First-principles data

ordered InSe₀.₇₅S₀.₂₅ (P3m1, trigonal), (0001) in-plane biaxial strain of +2% / r2SCAN+D4 / computed min. direct gap 0.441 eV
ferroelectric lithium niobate, space group Cc before optimization / DFT-PBEsol / static dielectric constant ε0 38.6; vs expt.: static permittivity = 28 (single crystal, along polar axis)